Calculated properties

- clean amorphous Al$_2$O$_3$, reaction Hf(NMe2)4 → Hf(NMe2)3* + NMe2* (Hf(NMe2)4 = tetrakis(dimethylamido)hafnium) at a full inhibitor layer of (dimethylamino)trimethylsilane (bound by SiMe3(NMe2) → SiC4H12N* + CH3*; 0.9 per nm²), slab cell with a surface area of 1.11 nm²: HSE06-D3(BJ)//r²SCAN+rVV10 (remark: not checked against measurements; one patch of a glass that a learned potential made) reaction energy to the adsorbed products, relative to the separated reactants -0.76 eV
- the reaction CH3C* → CH3* + C* on Rh(111): r²SCAN+rVV10//rev-vdW-DF2 (remark: not checked against measurements; the slab's lower magnetic state isn't used) energy of reaction with all species adsorbed separately 0.70 eV
- F-transfer step from adsorbed CF$_3$C(O)O to the Ir(111) surface, CF$_3$C(O)O* → CF$_2$C(O)O* + F*: RPBE//rev-vdW-DF2 (remark: not checked against measurements) energy of reaction with all species adsorbed separately 0.95 eV
- the reaction CNH2* → CNH* + H* on Si-terminated MnP-type RhSi(011) (axes b < a < c): r²SCAN+rVV10//rev-vdW-DF2 (remark: not checked against measurements) energy of reaction with all species adsorbed separately 0.01 eV
- Si(100)-(2×1), with one OH and one H on each dimer, and every OH on the same side of the row, reaction aniline → NHPh* + H* (by N-H scission, opening one of the surface's Si-Si bonds), 1.18 nm² cell: optB88-vdW//r²SCAN+rVV10 (remark: not checked against measurements) energy change from isolated reactants to adsorbed products, surface annealed -0.94 eV
- conversion of IrF$_2$* + H* into IrF* + HF* on the Si-terminated IrSi(011) slab (bulk cell with b < a < c): r²SCAN+rVV10//rev-vdW-DF2 (remark: this method puts whole depositions too far uphill) energy of reaction with all species adsorbed separately -0.03 eV
- bare (111) face of copper, reaction EtI → I* + C2H5* (EtI = iodoethane), slab cell with a surface area of 0.88 nm²: RPBE//r²SCAN+rVV10 (remark: not checked against measurements) reaction energy to the adsorbed products, relative to the separated reactants -0.14 eV
- the reaction O2* → 2 O* on Ru/Si-terminated CsCl-type RuSi(110): r²SCAN+rVV10//rev-vdW-DF2 (remark: not checked against measurements) energy of reaction with all species adsorbed separately -4.03 eV
- H elimination from cyclo[CH$_2$CH$_2$CHCHCH]* to give CpH* and H* over Si-terminated TaSi$_2$(10-12): r²SCAN+rVV10//rev-vdW-DF2 (remark: not checked against measurements) energy of reaction with all species adsorbed separately 0.22 eV
- elementary step CHCHN* + * → C$_2$H$_2$* + N* on NiSi$_2$(111) with Si termination: r²SCAN+rVV10//rev-vdW-DF2 (remark: not checked against measurements) energy of reaction with all species adsorbed separately 1.35 eV
- elementary step PH$_2$* → PH* + H* at the Ni/Si-terminated (111) surface of NiSi: optB88-vdW//rev-vdW-DF2 (remark: not checked against measurements) energy of reaction with all species adsorbed separately -0.46 eV
- the reaction SiF2I2* → SiFI2* + F* on Si-terminated CoSi2(111): optB88-vdW//rev-vdW-DF2 (remark: not checked against measurements) energy of reaction with all species adsorbed separately -0.54 eV
- the reaction Al(C2H5)2Cl* → Al(C2H5)2* + Cl* on Al/Rh-terminated RhAl(110): r²SCAN+rVV10//rev-vdW-DF2 (remark: this method puts whole depositions too far uphill) energy of reaction with all species adsorbed separately -0.02 eV
- H-transfer step from adsorbed CCHCHCHC to the Ni(111) surface, CCHCHCHC* → CCHCCHC* + H*: optB88-vdW//rev-vdW-DF2 (remark: not checked against measurements) energy of reaction with all species adsorbed separately 0.84 eV
- otherwise uncovered silicon (001) surface with 2×1 periodicity, reaction Cl* + H* → HCl(g) (recombinative desorption) at facing atoms of two dimer rows (Si-Cl and Ge-H), lateral cell area of 2.36 nm²: RPBE//r²SCAN+rVV10 (remark: not checked against measurements; a state with two lone dangling bonds may have a lower, spin-polarized form) reaction energy ΔE$_r$ to the isolated products 1.43 eV, ΔE$_r$ to the adsorbed product state, prior to desorption 1.43 eV, energy of desorption of the gaseous product 0.00 eV
- amorphous MoO3 with 4.1 OH per nm² (a model of molybdenum's native oxide), reaction OH* + AcOH → OAc* + H2O (AcOH = acetic acid), 1.46 nm² cell: rev-vdW-DF2//r²SCAN+rVV10 (remark: not checked against measurements; one patch of a glass that a learned potential made) reaction energy to the adsorbed products, relative to the separated reactants -0.46 eV, reaction energy from the separated reactants to the separated products 0.04 eV, energy required to desorb the gaseous product 0.50 eV
- H-transfer step from adsorbed AlH$_2$Br to the Mo(110) surface, AlH$_2$Br* → AlHBr* + H*: r²SCAN+rVV10//rev-vdW-DF2 (remark: this method puts whole depositions too far uphill; a bond is so stretched that an adsorbate may be little more than its pieces) energy of reaction with all species adsorbed separately -0.24 eV
- amorphous SiO2 with 4.1 OH per nm², reaction O-H* + HfCpCl3 → O-HfCl3* + CpH (HfCpCl3 = trichloro(cyclopentadienyl)hafnium) at a full inhibitor layer of bis(dimethylamino)dimethylsilane (bound by SiMe2(NMe2)2 + H* → SiC4H12N* + C2H7N; 2.1 per nm²), 1.45 nm² cell: rev-vdW-DF2//r²SCAN+rVV10 (remark: not checked against measurements; one patch of a glass that a learned potential made; the slab has a lower form) reaction energy to the adsorbed products, relative to the separated reactants 0.39 eV
- surface reaction cyclo[C(CHC)CHCHCHCHCH](ads) → cyclo[C(CHC)CHCCHCHCH](ads) + H(ads) on Ru(0001): RPBE//rev-vdW-DF2 (remark: not checked against measurements) energy of reaction with all species adsorbed separately 0.37 eV
- bare (10-10)-oriented wurtzite ZnO surface, etch step PF3(g) → F (on 2 Zn) + PF2 (on 1 O and 1 Zn) (PF3 breaking its P-F bond), 1.34 nm² slab model: RPBE//r²SCAN+rVV10 (remark: not checked against measurements) reaction energy from separated reactants to product -0.66 eV
- the reaction Al(N(CH3)2)2I* → Al(N(CH3)2)I* + N(CH3)2* on Al-terminated θ-CuAl2(001): RPBE//rev-vdW-DF2 (remark: this method puts whole depositions too far uphill) energy of reaction with all species adsorbed separately 0.04 eV
- the reaction SiH2I* → SiHI* + H* on Co/Si-terminated CoSi(100): rev-vdW-DF2 (remark: not checked against measurements; a bond is so stretched that an adsorbate may be little more than its pieces) energy of reaction with all species adsorbed separately 0.25 eV
- a-SiCN:H with 39 at.% H (modeled as Si$_{36}$N$_{22}$C$_{28}$H$_{54}$), reaction Si-C + CH3OH → Si-OCH3 + H-C of one molecule with one Si-C bond, 3-bond average, typical sites: r²SCAN on r²SCAN+rVV10 geometries (remark: the same calculation in r2SCAN+rVV10 missed its lab check on reaction energies; the glass is a bond-switching model; many such bonds gave no path) reaction energy relative to the gas-phase molecule and the pristine glass (negative = exothermic) 1.07 eV
- hydroxylated monoclinic ZrO2(-111), with 4.5 bridging OH per nm², reaction HfCl4 → HfCl3* + Cl*, 1.33 nm² cell: rev-vdW-DF2//r²SCAN+rVV10 (remark: not checked against measurements; the product is barely a minimum) reaction energy to the adsorbed products, relative to the separated reactants -1.68 eV